wurtzite AlN [P6_3mc, no. 186], Ge-on-Al substitution, charge -1 | PBEsol (partly with r²SCAN force constants) + T-matrix (remark: not checked against measurements; the defect's scattering is probably a little low; a charged defect's resonance can depend on the cell's size) | frequency of the lowest phonon-scattering resonance, sharp or broad, determined from scattering phase shifts 2.6 THz